Crystal, Case, Theory, Remark, Result
(101) face of α-cristobalite SiO2 carrying 4.9 NH2 per nm², "etch step (*O)2SiF2 + HF(g) + HF(g) → (*O)SiF3 + *OH + HF(g) (HF breaking the Si-O back bond, with a second HF as the proton's relay; once the site has reacted with 1 HF), 1.63 nm² cell", HSE06-D3(BJ)//r2SCAN+rVV10 with a ωB97M-V cluster correction, "not checked against measurements; a better way to the gas may need less; the surface is metastable, as it has a lower form", E_des of the gaseous product 0.43 eV
clean monoclinic HfO2(-111) surface, "etch step *OH + *OH → *O + H2O(g) (H2O forming from OH and a neighbouring OH; once the site has reacted with 2 HF), 1.31 nm² cell", HSE06-D3(BJ)//r2SCAN+rVV10, not checked against measurements; a better way to the gas may need less; other bonds change too; the reference surface relaxed to a lower form, E_des(product) 1.82 eV